Compound	System	Functional	Remark	Forward barrier [eV]	Reverse barrier [eV]	Reaction energy (final less initial state) [eV]
a C dangling bond (backed by three C, a C on a Si site of the top layer) near the interface of SiO2 on the polar faces of 4H-SiC (model 4)	0.9 Å into the 4H-SiC from interface 1, the Si face, (0001), of 4H-SiC against SiO2, total charge 0, reaction: C-H + H′2 → C-H′ + HH′	RPBE	one path at one site in one model; the same calculation in HSE06 missed its lab check	4.05	4.05	0.00